Simulation summary

Crystal & Case & Method & Change in outward dipole moment per cell from the initial surface to the transition state [e Å] & Outward dipole moment of the cell with the products adsorbed, relative to the unreacted surface [e Å] \\
\hline
H-terminated Si(100)-(2×1) (one H per dimer atom) & etch step Br2(g) → Br (on a further Si and a further Si) + Br (on a further Si), with the surface's Si-Si parted (the first reaction of Br2 near the Si-Si back bond of (*Si)2SiBr2; once the site has reacted with 1 HBr), supercell cross-section 1.18 nm² & r2SCAN+rVV10 & -0.43 & -0.28 \\